First-principles data

α-quartz SiO2(0001) with 9.7 geminal silanols per nm², N atom (in C6H20AlN3; bonded to H, 2 C and Al; donating an H bond to O; N-C 1.48 Å, N-Al 1.99 Å) of reacted Al(NMe2)3 (turned into C6H20AlN3 (with H2 from the slab, on O)), coverage 0.70 per nm² | HSE06 ΔSCF on r2SCAN+rVV10 geometries (remark: not checked against measurements; other products may be lower) | N 1s core-level shift vs. N bonded to 2 C and Al in gaseous tris(dimethylamido)aluminum: 3.15 eV